DFT results

Task: estimate the LAK with a full core hole on r²SCAN geometries result for an O atom (neighbours Zn at 1.92 Å (which has 4 O), Zn at 1.94 Å (5 O), In at 2.12 Å (5 O), In at 2.23 Å (6 O)) in amorphous In-Zn-O with In:Zn = 1:3 (sample 7, generated by quenching, no defect introduced, smeared by 1 eV, energy axis anchored to the peak position measured for ZnO) (remark: not checked against measurements; a learned potential made the glass).
Answer: oxygen K-edge photoabsorption cross section at peak 1 of 2 0.99 Mb and σ_abs at O K-edge peak 2 of 2 0.93 Mb

Q: What does LAK with a full core hole on r²SCAN geometries give for an O atom (of a hydroxyl; neighbours Ga at 1.95 Å (which has 5 O), Ga at 2.06 Å (5 O), In at 2.39 Å (6 O); H at 0.973 Å; 0.97 Å from the defect) at interstitial H (charge +1; as a hydroxyl; nearest metals Ga at 2.3 Å, Ga at 2.4 Å, In at 2.8 Å, Ga at 3.0 Å and Ga at 3.0 Å) in amorphous In-Ga oxide (In:Ga = 1:2) (1 eV broadening, energy scale calibrated to ZnO's measured peak) (remark: not checked against measurements; a learned potential made the glass)?
A: The oxygen K-edge photoabsorption cross section at peak 1 of 2 is 1.54 Mb and the σ_abs at O K-edge peak 2 of 2 is 0.73 Mb.

Q: What does r²SCAN with half a core hole give for an O atom (neighbours Ga at 1.82 Å (which has 4 O), Zn at 1.96 Å (4 O), In at 2.12 Å (6 O)) in a-In–Ga–Zn–O with cation ratio In:Ga:Zn = 2:1:3 (sample 7, generated by quenching, no defect introduced, smeared by 1 eV, energy axis anchored to the peak position measured for ZnO) (remark: not checked against measurements; a learned potential made the glass)?
A: The oxygen K-edge photoabsorption cross section at peak 1 of 4 is 0.95 Mb, the σ_abs at O K-edge peak 2 of 4 is 1.20 Mb, the O K-edge NEXAFS cross section at the 3rd of 4 maxima is 0.70 Mb and the O K-edge NEXAFS peak height (absolute cross section, 4th of 4 peaks) is 0.49 Mb.

Task: estimate the r²SCAN with a full core hole result for an O atom (neighbours Ga at 1.89 Å (which has 4 O), Ga at 1.92 Å (4 O), Zn at 2.04 Å (4 O), Zn at 2.06 Å (4 O)) in amorphous Ga-Zn-O with Ga:Zn = 1:2 (sample 3, generated by quenching, no defect introduced, smeared by 1 eV, energy axis anchored to the peak position measured for ZnO) (remark: not checked against measurements; a learned potential made the glass).
Answer: peak photoabsorption cross section in the single-peaked O K-edge spectrum 1.47 Mb

Task: estimate the r²SCAN with half a core hole result for an O atom (neighbours Ga at 1.88 Å (which has 4 O), In at 2.06 Å (5 O), In at 2.30 Å (6 O); 2.24 Å from the defect) at an O vacancy (charge +2; the missing O was bonded to 2 In and 1 Ga; nearest metals Ga at 2.0 Å, In at 2.2 Å, In at 2.5 Å, Ga at 3.3 Å and Zn at 3.6 Å) in a-In–Ga–Zn–O with cation ratio In:Ga:Zn = 2:1:2 (spectrum broadened by 1 eV, photon energies calibrated using the experimental ZnO peak) (remark: not checked against measurements; a learned potential made the glass; includes a lasting rearrangement of the glass).
Answer: oxygen K-edge photoabsorption cross section at peak 1 of 6 0.81 Mb, σ_abs at O K-edge peak 2 of 6 0.85 Mb, O K-edge NEXAFS cross section at the 3rd of 6 maxima 0.85 Mb, O K-edge NEXAFS peak height (absolute cross section, 4th of 6 peaks) 0.66 Mb, O K-edge NEXAFS peak height (absolute cross section, 5th of 6 peaks) 0.65 Mb and O K-edge NEXAFS peak height (absolute cross section, 6th of 6 peaks) 0.42 Mb

Q: What does r²SCAN with half a core hole give for an O atom (neighbours Ga at 1.84 Å (which has 4 O), In at 2.20 Å (6 O), In at 2.21 Å (5 O)) in a-In–Ga–Zn–O with cation ratio In:Ga:Zn = 2:3:1 (sample 6, generated by quenching, no defect introduced, smeared by 1 eV, energy axis anchored to the peak position measured for ZnO) (remark: not checked against measurements; a learned potential made the glass)?
A: The oxygen K-edge photoabsorption cross section at peak 1 of 5 is 1.24 Mb, the σ_abs at O K-edge peak 2 of 5 is 1.11 Mb, the O K-edge NEXAFS cross section at the 3rd of 5 maxima is 0.69 Mb, the O K-edge NEXAFS peak height (absolute cross section, 4th of 5 peaks) is 0.46 Mb and the O K-edge NEXAFS peak height (absolute cross section, 5th of 5 peaks) is 0.40 Mb.

Task: estimate the LAK with a full core hole on r²SCAN geometries result for an O atom (neighbours Ga at 1.89 Å (which has 4 O), Ga at 1.93 Å (4 O), Ga at 1.94 Å (4 O); 2.34 Å from the defect) at an O vacancy (charge 0; the missing O was bonded to 2 In and 2 Ga; nearest metals In at 2.0 Å, Ga at 2.0 Å, Ga at 2.4 Å, In at 2.9 Å and In at 3.4 Å) in amorphous In-Ga-O with In:Ga = 1:1 (spectrum broadened by 1 eV, photon energies calibrated using the experimental ZnO peak) (remark: not checked against measurements; a learned potential made the glass).
Answer: oxygen K-edge photoabsorption cross section at peak 1 of 3 1.19 Mb, σ_abs at O K-edge peak 2 of 3 0.78 Mb and O K-edge NEXAFS cross section at the 3rd of 3 maxima 0.43 Mb

Q: What does r²SCAN with a full core hole give for an O atom (neighbours Zn at 2.07 Å (which has 4 O), In at 2.12 Å (4 O), In at 2.17 Å (6 O), In at 2.24 Å (6 O)) in amorphous In-Zn oxide (In:Zn = 2:1) (defect-free, quenched sample 1, 1 eV broadening, energy scale calibrated to ZnO's measured peak) (remark: not checked against measurements; a learned potential made the glass)?
A: The oxygen K-edge photoabsorption cross section at peak 1 of 3 is 0.95 Mb, the σ_abs at O K-edge peak 2 of 3 is 0.93 Mb and the O K-edge NEXAFS cross section at the 3rd of 3 maxima is 0.35 Mb.

Q: What does r²SCAN with half a core hole give for an O atom (neighbours Ga at 1.82 Å (which has 4 O), Ga at 1.89 Å (5 O), Zn at 2.01 Å (5 O)) in InGaZnO4 in a low-density amorphous state at 5.53 g/cm³ (sample 6, generated by quenching, no defect introduced, smeared by 1 eV, energy axis anchored to the peak position measured for ZnO) (remark: not checked against measurements; a learned potential made the glass)?
A: The oxygen K-edge photoabsorption cross section at peak 1 of 2 is 1.20 Mb and the σ_abs at O K-edge peak 2 of 2 is 0.50 Mb.

Task: estimate the r²SCAN with a full core hole result for an O atom (neighbours Ga at 1.81 Å (which has 4 O), Ga at 1.84 Å (4 O), Zn at 2.04 Å (4 O)) in amorphous Ga-Zn-O with Ga:Zn = 2:1 (sample 1, generated by quenching, no defect introduced, smeared by 1 eV, energy axis anchored to the peak position measured for ZnO) (remark: not checked against measurements; a learned potential made the glass).
Answer: oxygen K-edge photoabsorption cross section at peak 1 of 2 1.30 Mb and σ_abs at O K-edge peak 2 of 2 0.40 Mb

Task: estimate the r²SCAN with half a core hole result for an O atom (neighbours Ga at 1.90 Å (which has 5 O), Zn at 1.93 Å (4 O), Zn at 1.97 Å (5 O), In at 2.64 Å (5 O); 2.66 Å from the defect) at an O vacancy (charge +2; the missing O was bonded to 2 In, 1 Ga and 1 Zn; nearest metals In at 2.4 Å, In at 2.5 Å, Ga at 2.6 Å, Zn at 2.9 Å and Zn at 3.0 Å) in a-In–Ga–Zn–O with cation ratio In:Ga:Zn = 3:2:1 (spectrum broadened by 1 eV, photon energies calibrated using the experimental ZnO peak) (remark: not checked against measurements; a learned potential made the glass).
Answer: oxygen K-edge photoabsorption cross section at peak 1 of 2 1.48 Mb and σ_abs at O K-edge peak 2 of 2 0.79 Mb

Task: estimate the r²SCAN with a full core hole result for an O atom (neighbours Ga at 1.87 Å (which has 4 O), Ga at 1.97 Å (4 O), In at 2.27 Å (5 O), In at 2.47 Å (6 O); 1.48 Å from the defect) at an O vacancy (charge +2; the missing O was bonded to 3 Ga; nearest metals Ga at 1.6 Å, Ga at 2.0 Å, Ga at 2.1 Å, In at 2.9 Å and Ga at 3.6 Å) in amorphous In-Ga-O with In:Ga = 1:5 (spectrum broadened by 1 eV, photon energies calibrated using the experimental ZnO peak) (remark: not checked against measurements; a learned potential made the glass).
Answer: oxygen K-edge photoabsorption cross section at peak 1 of 3 1.71 Mb, σ_abs at O K-edge peak 2 of 3 0.68 Mb and O K-edge NEXAFS cross section at the 3rd of 3 maxima 0.59 Mb

Q: What does r²SCAN with a full core hole give for an O atom (neighbours Zn at 1.89 Å (which has 4 O), Zn at 1.92 Å (4 O), Zn at 1.95 Å (4 O), Zn at 2.39 Å (5 O)) in amorphous In-Zn-O with In:Zn = 1:5 (sample 2, generated by quenching, no defect introduced, smeared by 1 eV, energy axis anchored to the peak position measured for ZnO) (remark: not checked against measurements; a learned potential made the glass)?
A: The oxygen K-edge photoabsorption cross section at peak 1 of 3 is 0.78 Mb, the σ_abs at O K-edge peak 2 of 3 is 1.06 Mb and the O K-edge NEXAFS cross section at the 3rd of 3 maxima is 0.38 Mb.

Q: What does r²SCAN with half a core hole give for an O atom (of a hydroxyl; neighbours In at 2.09 Å (which has 5 O), In at 2.16 Å (6 O); H at 0.986 Å; 0.99 Å from the defect) at interstitial H (charge +1; as a hydroxyl; nearest metals Ga at 2.4 Å, In at 2.5 Å, In at 2.5 Å, Zn at 2.7 Å and Ga at 2.9 Å) in a-In–Ga–Zn–O with cation ratio In:Ga:Zn = 1:3:2 (spectrum broadened by 1 eV, photon energies calibrated using the experimental ZnO peak) (remark: not checked against measurements; a learned potential made the glass)?
A: The oxygen K-edge photoabsorption cross section at peak 1 of 3 is 0.65 Mb, the σ_abs at O K-edge peak 2 of 3 is 1.57 Mb and the O K-edge NEXAFS cross section at the 3rd of 3 maxima is 0.57 Mb.

Q: What does LAK with a full core hole on r²SCAN geometries give for an O atom (neighbours Zn at 1.87 Å (which has 4 O), In at 2.04 Å (5 O), In at 2.12 Å (5 O)) in a-In–Ga–Zn–O with cation ratio In:Ga:Zn = 4:2:3 (sample 6, generated by quenching, no defect introduced, smeared by 1 eV, energy axis anchored to the peak position measured for ZnO) (remark: not checked against measurements; a learned potential made the glass)?
A: The oxygen K-edge photoabsorption cross section at peak 1 of 4 is 0.73 Mb, the σ_abs at O K-edge peak 2 of 4 is 0.79 Mb, the O K-edge NEXAFS cross section at the 3rd of 4 maxima is 0.79 Mb and the O K-edge NEXAFS peak height (absolute cross section, 4th of 4 peaks) is 0.49 Mb.

Q: What does LAK with a full core hole on r²SCAN geometries give for an O atom (of a hydroxyl; neighbours Ga at 1.89 Å (which has 4 O), Zn at 2.01 Å (4 O), Zn at 2.25 Å (4 O); H at 1.011 Å; 1.01 Å from the defect) at interstitial H (charge +1; as a hydroxyl; nearest metals Ga at 2.3 Å, Zn at 2.4 Å, Zn at 2.5 Å, Ga at 2.7 Å and Ga at 2.8 Å) in amorphous Ga-Zn-O with Ga:Zn = 1:1 (spectrum broadened by 1 eV, photon energies calibrated using the experimental ZnO peak) (remark: not checked against measurements; a learned potential made the glass)?
A: The peak photoabsorption cross section in the single-peaked O K-edge spectrum is 1.57 Mb.

Task: estimate the r²SCAN with half a core hole result for an O atom (neighbours Ga at 1.79 Å (which has 4 O), Zn at 1.92 Å (5 O), In at 2.20 Å (6 O)) in amorphous In-Ga-Zn oxide (In:Ga:Zn = 5:1:3) (defect-free, quenched sample 5, 1 eV broadening, energy scale calibrated to ZnO's measured peak) (remark: not checked against measurements; a learned potential made the glass).
Answer: oxygen K-edge photoabsorption cross section at peak 1 of 2 1.20 Mb and σ_abs at O K-edge peak 2 of 2 0.94 Mb

Q: What does LAK with a full core hole on r²SCAN geometries give for an O atom (neighbours Zn at 2.02 Å (which has 5 O), Zn at 2.06 Å (4 O), In at 2.38 Å (6 O), In at 2.41 Å (6 O), In at 2.42 Å (6 O)) in amorphous In-Zn-O with In:Zn = 1:2 (sample 4, generated by quenching, no defect introduced, smeared by 1 eV, energy axis anchored to the peak position measured for ZnO) (remark: not checked against measurements; a learned potential made the glass)?
A: The oxygen K-edge photoabsorption cross section at peak 1 of 2 is 1.18 Mb and the σ_abs at O K-edge peak 2 of 2 is 0.72 Mb.

Task: estimate the r²SCAN with half a core hole result for an O atom (neighbours Zn at 2.04 Å (which has 5 O), Zn at 2.07 Å (4 O), In at 2.08 Å (5 O), Zn at 2.15 Å (4 O); 2.41 Å from the defect) at an O vacancy (charge +2; the missing O was bonded to 1 In and 3 Zn; nearest metals Zn at 2.2 Å, Zn at 2.2 Å, Zn at 2.3 Å, In at 2.4 Å and Zn at 3.0 Å) in a-In–Ga–Zn–O with cation ratio In:Ga:Zn = 1:3:6 (spectrum broadened by 1 eV, photon energies calibrated using the experimental ZnO peak) (remark: not checked against measurements; a learned potential made the glass; includes a lasting rearrangement of the glass).
Answer: oxygen K-edge photoabsorption cross section at peak 1 of 4 1.24 Mb, σ_abs at O K-edge peak 2 of 4 0.92 Mb, O K-edge NEXAFS cross section at the 3rd of 4 maxima 0.75 Mb and O K-edge NEXAFS peak height (absolute cross section, 4th of 4 peaks) 0.53 Mb

Q: What does LAK with a full core hole on r²SCAN geometries give for an O atom (neighbours Ga at 1.82 Å (which has 4 O), Zn at 1.95 Å (4 O), Zn at 2.01 Å (4 O)) in amorphous Ga-Zn-O with Ga:Zn = 5:1 (sample 1, generated by quenching, no defect introduced, smeared by 1 eV, energy axis anchored to the peak position measured for ZnO) (remark: not checked against measurements; a learned potential made the glass)?
A: The oxygen K-edge photoabsorption cross section at peak 1 of 2 is 1.04 Mb and the σ_abs at O K-edge peak 2 of 2 is 0.65 Mb.

Q: What does LAK with a full core hole on r²SCAN geometries give for an O atom (neighbours Ga at 1.84 Å (which has 4 O), Ga at 1.90 Å (5 O), In at 2.39 Å (5 O)) in amorphous In-Ga-Zn oxide (In:Ga:Zn = 1:2:1) (defect-free, quenched sample 6, 1 eV broadening, energy scale calibrated to ZnO's measured peak) (remark: not checked against measurements; a learned potential made the glass)?
A: The oxygen K-edge photoabsorption cross section at peak 1 of 2 is 1.06 Mb and the σ_abs at O K-edge peak 2 of 2 is 0.41 Mb.

Task: estimate the LAK with a full core hole on r²SCAN geometries result for an O atom (neighbours Ga at 1.84 Å (which has 4 O), In at 2.08 Å (5 O), In at 2.19 Å (5 O); 2.13 Å from the defect) at an O vacancy (charge +2; the missing O was bonded to 2 In and 1 Ga; nearest metals Ga at 2.0 Å, In at 2.3 Å, In at 2.6 Å, Ga at 2.9 Å and Ga at 3.7 Å) in amorphous In-Ga-O with In:Ga = 2:1 (spectrum broadened by 1 eV, photon energies calibrated using the experimental ZnO peak) (remark: not checked against measurements; a learned potential made the glass).
Answer: oxygen K-edge photoabsorption cross section at peak 1 of 3 0.90 Mb, σ_abs at O K-edge peak 2 of 3 0.71 Mb and O K-edge NEXAFS cross section at the 3rd of 3 maxima 0.36 Mb

Task: estimate the r²SCAN with half a core hole result for an O atom (neighbours Zn at 1.99 Å (which has 4 O), In at 2.15 Å (5 O), In at 2.15 Å (5 O), In at 2.17 Å (6 O); 2.56 Å from the defect) at an O vacancy (charge 0; the missing O was bonded to 4 In; nearest metals In at 1.8 Å, In at 2.1 Å, In at 2.4 Å, In at 2.6 Å and In at 3.8 Å) in amorphous In-Ga-Zn oxide (In:Ga:Zn = 3:1:1) (1 eV broadening, energy scale calibrated to ZnO's measured peak) (remark: not checked against measurements; a learned potential made the glass).
Answer: oxygen K-edge photoabsorption cross section at peak 1 of 2 0.70 Mb and σ_abs at O K-edge peak 2 of 2 1.19 Mb

Task: estimate the LAK with a full core hole on r²SCAN geometries result for an O atom (neighbours Zn at 1.85 Å (which has 3 O), Zn at 2.01 Å (4 O), Zn at 2.07 Å (4 O), In at 2.09 Å (5 O); 3.67 Å from the defect) at an O vacancy (charge +2; the missing O was bonded to 1 In and 2 Zn; nearest metals Zn at 2.0 Å, In at 2.1 Å, Zn at 2.4 Å, Zn at 3.4 Å and Zn at 3.4 Å) in amorphous In-Zn oxide (In:Zn = 1:1) (1 eV broadening, energy scale calibrated to ZnO's measured peak) (remark: not checked against measurements; a learned potential made the glass; includes a lasting rearrangement of the glass).
Answer: oxygen K-edge photoabsorption cross section at peak 1 of 4 0.82 Mb, σ_abs at O K-edge peak 2 of 4 0.79 Mb, O K-edge NEXAFS cross section at the 3rd of 4 maxima 0.86 Mb and O K-edge NEXAFS peak height (absolute cross section, 4th of 4 peaks) 0.48 Mb